hybrid DFT (HSE06) predicts that strontium scandium sulfide (SrScS2) (space group P4/mmm, tetragonal) has a DOS within ~0.4 eV of EF of 0.363 states/eV per atom.